Simulation summary

We ran BEEF-vdW on SnHfO4 (space group Cmmm, #65) (-2.25% (100) biaxial strain) and found that its V/N is 12 A^3/atom.
When Li3HF2 (space group P-3m1) is calculated with MS0, the V/N is 8 A^3/atom.
When ZnCd2SeTeS (space group Cc, #9) is calculated with Stillinger-Weber (force field), the V/N is 27 A^3/atom.
We ran HSE12 on HfBa2O4 (space group Pbam, #55) and found that its V/N is 17 A^3/atom.
When W3Nb2C2N3 (space group P3m1, #156) is calculated with DFT-HSE06, the V/N is 10 A^3/atom.
We ran DFT-r2SCAN on AgCu (space group P-6m2, #187) and found that its V/N is 15 A^3/atom.
We ran BEEF-vdW on Al6Pt (space group C2/m, #12) and found that its V/N is 16 A^3/atom.
We ran DFT-r2SCAN on Nb5TaZr2O12 (space group P1, #1) and found that its V/N is 14 A^3/atom.